Calculated properties

With rVV10, we obtain for trigonal TiSnS2Se2 [P-3m1] a single-crystal elastic constant C44 of 6.60 GPa and an isotropic Poisson ratio (VRH) of 0.291.
With EAM (force field), we obtain for tetragonal CoNi12Cu3 [P4/mmm] a single-crystal elastic constant C44 of 118.5 GPa, an isotropic Poisson ratio (VRH) of 0.294, a polycrystalline longitudinal sound velocity of 5.595 km/s, a transverse elastic wave velocity in the polycrystal of 3.020 km/s and a Debye temperature derived from elastic moduli of 450.1 K.
Calculations on tetragonal IrPd5Si3 [I-4m2] with PET-OMat-S (machine-learned potential) yield a single-crystal elastic constant C44 of 44.63 GPa, an isotropic Poisson ratio (VRH) of 0.348, a polycrystalline longitudinal sound velocity of 4.993 km/s, a transverse elastic wave velocity in the polycrystal of 2.409 km/s and a Debye temperature derived from elastic moduli of 323.4 K.
Calculations on Mn3Fe3PtNi [P4mm] with PET-OMat-S (machine-learned potential) yield a single-crystal elastic constant C44 of 113.3 GPa, an isotropic Poisson ratio (VRH) of 0.076, a polycrystalline longitudinal sound velocity of 4.030 km/s, a transverse elastic wave velocity in the polycrystal of 2.731 km/s and a Debye temperature derived from elastic moduli of 388.6 K.
Calculations on tetragonal Mg3TiRh4 [P4/mmm] with PET-OMAD-S (machine-learned potential) yield a single-crystal elastic constant C44 of 76.24 GPa, an isotropic Poisson ratio (VRH) of 0.285, a polycrystalline longitudinal sound velocity of 5.547 km/s, a transverse elastic wave velocity in the polycrystal of 3.042 km/s and a Debye temperature derived from elastic moduli of 414.9 K.
Calculations on rhombohedral Ca4P2BrI [R-3m] with PET-MAD-S 1.6 (machine-learned potential) yield a single-crystal elastic constant C44 of 21.45 GPa, an isotropic Poisson ratio (VRH) of 0.246, a polycrystalline longitudinal sound velocity of 4.592 km/s, a transverse elastic wave velocity in the polycrystal of 2.664 km/s and a Debye temperature derived from elastic moduli of 288.1 K.
With MACE-MPA-0 (machine-learned potential), we obtain for tetragonal ordered MgSe0.8Te0.2 [I4/mmm] a single-crystal elastic constant C44 of 37.81 GPa, an isotropic Poisson ratio (VRH) of 0.233, a polycrystalline longitudinal sound velocity of 5.006 km/s, a transverse elastic wave velocity in the polycrystal of 2.953 km/s and a Debye temperature derived from elastic moduli of 347.4 K.
With EAM (force field), we obtain for tetragonal Ti5Mo4Ni [P4/mmm] a single-crystal elastic constant C44 of 94.08 GPa, an isotropic Poisson ratio (VRH) of 0.298, a polycrystalline longitudinal sound velocity of 6.082 km/s, a transverse elastic wave velocity in the polycrystal of 3.261 km/s and a Debye temperature derived from elastic moduli of 429.9 K.
With PET-OMAD-S (machine-learned potential), we obtain for rhombohedral RhRu6 [R-3m] a single-crystal elastic constant C44 of 184.4 GPa, an isotropic Poisson ratio (VRH) of 0.238, a polycrystalline longitudinal sound velocity of 6.820 km/s, a transverse elastic wave velocity in the polycrystal of 3.997 km/s and a Debye temperature derived from elastic moduli of 555.7 K.
Calculations on tetragonal Au7Cu [I4/mmm] with PBEsol yield a single-crystal elastic constant C44 of 39.73 GPa, an isotropic Poisson ratio (VRH) of 0.425, a polycrystalline longitudinal sound velocity of 3.396 km/s, a transverse elastic wave velocity in the polycrystal of 1.226 km/s and a Debye temperature derived from elastic moduli of 163.3 K.
With MACE-MPA-0 (machine-learned potential), we obtain for tetragonal BaCu2S4 [I41/a] a single-crystal elastic constant C44 of 11.05 GPa, an isotropic Poisson ratio (VRH) of 0.419, a polycrystalline longitudinal sound velocity of 3.966 km/s, a transverse elastic wave velocity in the polycrystal of 1.479 km/s and a Debye temperature derived from elastic moduli of 174.6 K.
With MACE-MPA-0 (machine-learned potential), we obtain for tetragonal HfAlGa2 [P4/mmm] a single-crystal elastic constant C44 of 57.57 GPa, an isotropic Poisson ratio (VRH) of 0.314, a polycrystalline longitudinal sound velocity of 4.522 km/s, a transverse elastic wave velocity in the polycrystal of 2.357 km/s and a Debye temperature derived from elastic moduli of 305.8 K.
With PET-OMat-S (machine-learned potential), we obtain for Cr2InC [P63/mmc] a single-crystal elastic constant C44 of 74.71 GPa, an isotropic Poisson ratio (VRH) of 0.241, a polycrystalline longitudinal sound velocity of 5.254 km/s, a transverse elastic wave velocity in the polycrystal of 3.068 km/s and a Debye temperature derived from elastic moduli of 432.5 K.
Calculations on CoPtNi6 [P-6m2] with EAM (force field) yield a single-crystal elastic constant C44 of 58.77 GPa, an isotropic Poisson ratio (VRH) of 0.333, a polycrystalline longitudinal sound velocity of 4.999 km/s, a transverse elastic wave velocity in the polycrystal of 2.499 km/s and a Debye temperature derived from elastic moduli of 373.8 K.
With MACE-MPA-0 (machine-learned potential), we obtain for tetragonal Ru2CoNiAl4 [P4mm] a single-crystal elastic constant C44 of 112.2 GPa, an isotropic Poisson ratio (VRH) of 0.257, a polycrystalline longitudinal sound velocity of 6.834 km/s, a transverse elastic wave velocity in the polycrystal of 3.911 km/s and a Debye temperature derived from elastic moduli of 553.7 K.
Calculations on tetragonal Sr4Sn3O10 [I4/mmm] with MACE-MPA-0 (machine-learned potential) yield a single-crystal elastic constant C44 of 67.35 GPa, an isotropic Poisson ratio (VRH) of 0.259, a polycrystalline longitudinal sound velocity of 6.258 km/s, a transverse elastic wave velocity in the polycrystal of 3.571 km/s and a Debye temperature derived from elastic moduli of 485.0 K.
With rigid-ion Morse (force field), we obtain for Ba3CaGe2O8 [P-3m1] a single-crystal elastic constant C44 of 31.36 GPa, an isotropic Poisson ratio (VRH) of 0.263, a polycrystalline longitudinal sound velocity of 4.817 km/s, a transverse elastic wave velocity in the polycrystal of 2.733 km/s and a Debye temperature derived from elastic moduli of 355.9 K.
Calculations on rhombohedral GeSi8C [R3m] with PET-OMAD-S (machine-learned potential) yield a single-crystal elastic constant C44 of 46.48 GPa, an isotropic Poisson ratio (VRH) of 0.270, an empirical Vickers hardness estimate of 7.771 GPa, a polycrystalline longitudinal sound velocity of 7.610 km/s, a transverse elastic wave velocity in the polycrystal of 4.270 km/s and a Debye temperature derived from elastic moduli of 537.9 K.
With PET-OMat-S (machine-learned potential), we obtain for tetragonal Ti2W2N3 [I4/mmm] a single-crystal elastic constant C44 of 127.0 GPa, an isotropic Poisson ratio (VRH) of 0.263, a polycrystalline longitudinal sound velocity of 6.916 km/s, a transverse elastic wave velocity in the polycrystal of 3.920 km/s and a Debye temperature derived from elastic moduli of 587.4 K.
With MACE-MPA-0 (machine-learned potential), we obtain for trigonal Ca3Al3Sn2TaO14 [P321] a single-crystal elastic constant C44 of 36.50 GPa, an isotropic Poisson ratio (VRH) of 0.355, a polycrystalline longitudinal sound velocity of 5.371 km/s, a transverse elastic wave velocity in the polycrystal of 2.548 km/s and a Debye temperature derived from elastic moduli of 360.2 K.
With EAM (force field), we obtain for FePdNi6 [P-6m2] a single-crystal elastic constant C44 of 44.96 GPa, an isotropic Poisson ratio (VRH) of 0.325, a polycrystalline longitudinal sound velocity of 4.994 km/s, a transverse elastic wave velocity in the polycrystal of 2.542 km/s and a Debye temperature derived from elastic moduli of 374.6 K.
Calculations on tetragonal SrRuSn3 [I4mm] with PET-OMat-S (machine-learned potential) yield a single-crystal elastic constant C44 of 14.69 GPa, an isotropic Poisson ratio (VRH) of 0.368, a polycrystalline longitudinal sound velocity of 3.486 km/s, a transverse elastic wave velocity in the polycrystal of 1.595 km/s and a Debye temperature derived from elastic moduli of 179.1 K.
Calculations on tetragonal FeCo3 [I4/mmm] with SevenNet-l3i5 (machine-learned potential) yield a single-crystal elastic constant C44 of 145.1 GPa and an isotropic Poisson ratio (VRH) of 0.304.
With LDA, we obtain for CuAu-ordered InGaSb2 [P-4m2] a single-crystal elastic constant C44 of 34.34 GPa, an isotropic Poisson ratio (VRH) of 0.274, an empirical Vickers hardness estimate of 4.043 GPa, a polycrystalline longitudinal sound velocity of 3.858 km/s, a transverse elastic wave velocity in the polycrystal of 2.151 km/s and a Debye temperature derived from elastic moduli of 227.7 K.